DFT results

Compound  Case  Functional  Remark  Result
a free-standing (010) film of 4 cation layers cut from monoclinic (P21/c) HfO2  bare  r²SCAN+rVV10  the same calculation in HSE06 missed its lab check; it may have no barrier to the lower form; only metastable; the k-mesh can miss a band edge  ionization energy from the bulk VBM averaged over both surfaces 8.14 eV
unsupported 8-cation-layer (110) slab cleaved from ferroelectric o-ZrO2 (Pca21)  polar axis along c, 1 O per surface replaced by 2 Cl each, per 37 Å² cell  r²SCAN+rVV10  the same calculation in HSE06 missed its lab check; the k-mesh can miss a band edge  ionization energy from the bulk VBM averaged over both surfaces 8.78 eV
slab model of the monoclinic Hf0.5Zr0.5O2 (111) surface (P21/c, free-standing, 5 cation layers)  alternating Hf/Zr layers, coverage of 1 HCl per 49 Å² surface cell on each side  r²SCAN+rVV10  the same calculation in HSE06 missed its lab check; sensitive to the arrangement of H; the k-mesh can miss a band edge  ionization energy (IE) from the bulk VBM to the higher of the two faces' vacuum levels 8.11 eV; bulk-referenced IP of the surface with the lower vacuum energy 8.08 eV